Formula; Symmetry; Case; Theory; Result; expt.
AgAuS; No. 11; -; r2SCAN; "density 8.16 g cm⁻³; energy relative to competing phases 52 meV/atom; E_coh 3.18 eV/atom"; AgAuS (petrovskaite): density = 9.44 g/cm³ (X-ray density)
Mg2Cd2Te3Se; No. 8; -; r2SCAN+rVV10; theoretical band gap Eg 1.78 eV; -
MgBeSe2; No. 122; -; HSE06; "lattice thermal conductivity along the most conductive direction at room temperature from the Boltzmann transport equation with HSE06 20.04 W m-1 K-1; increase in lattice thermal conductivity on isotopic purification at room temperature (HSE06) 10.2 %"; -
ZnMnGa4S8; No. 81; temperature: 300, mass of: Ga, mass: 27.0; Boltzmann equation in r2SCAN+rVV10, with Ga's mass set to 27; "mean relative phonon linewidth at room temperature (BTE, r2SCAN, one element's mass changed) 0.80 %; wave-like tunneling fraction of the lattice thermal conductivity at room temperature from the Boltzmann transport equation in r2SCAN with the mass of one element altered 1.00 %; relative weight of four-phonon processes in the scattering of heat-conducting phonons at room temperature after changing the mass of one atomic species (r2SCAN Boltzmann transport) 7.0 %; Λ50 at room temperature (phonon BTE, r2SCAN, mass of one element changed) 130.1 nm"; -
CuTh4Se3; No. 139; -; Boltzmann equation in r2SCAN+rVV10; "off-diagonal share of the lattice thermal conductivity at room temperature from r2SCAN Boltzmann transport 0.60 %; mean relative spectral width of the phonon modes at room temperature from Boltzmann transport theory at the r²SCAN level 0.86 %"; -
KPrSiSe4; No. 4; -; r2SCAN; bulk elastic modulus 21 GPa; -
TaWN; No. 129; -; r2SCAN+rVV10; ΔHf -0.88 eV/atom; -
MgSb4O9; P2/c; -; r2SCAN, Reuss's bound at 300 K; r2SCAN Reuss-averaged bulk modulus at room temperature 89.3 GPa; -